{"formula": "wurtzite boron phosphide (10-10) surface", "case": "8.3 Å thick film", "xc": "PBEsol", "ionization potential [eV]": 5.1}
{"formula": "sillimanite (Al2SiO5)", "case": "neutral aluminum vacancy (VAl) (4-fold site), 32-atom simulation cell, with respect to the elemental phases", "xc": "r2SCAN", "formation energy [eV]": 13.3}
{"formula": "Al4P2AsSb (11-20) surface", "sg": "No. 160", "case": "6.1 Å thick film", "xc": "revPBE", "remark": "doubtful: it includes the strain energy of another functional's geometry", "surface energy [J/m²]": 0.7}
{"formula": "beta-gallium oxide (100) surface", "case": "6.0 Å thick film", "xc": "HSE06@PBE", "ionization potential [eV]": 8.4}
{"formula": "rock-salt lanthanum antimonide", "lab value": "formation enthalpy = -70.8 kcal/mol, or -1.54 eV/atom (NaCl type)", "xc": "r2SCAN+D4", "formation energy [eV per atom]": -1.5}
{"formula": "NaBiSe2 (11-20) surface", "sg": "No. 160", "case": "9.8 Å thick film", "xc": "HSE06@PBE", "computed band gap [eV]": 2.0}
{"formula": "GeSi4C4Sn", "sg": "No. 156", "case": "neutral carbon vacancy (VC) (site 3 of 4), 30-atom simulation cell, with respect to the elemental phases", "xc": "PBEsol", "formation energy [eV]": 2.7}
{"formula": "In2GaAlSb2As2", "sg": "No. 25", "xc": "LDA", "longitudinal speed of sound in a polycrystal [km/s]": 4.186, "transverse speed of sound in a polycrystal [km/s]": 2.284, "elastic Debye temperature [K]": 250.4}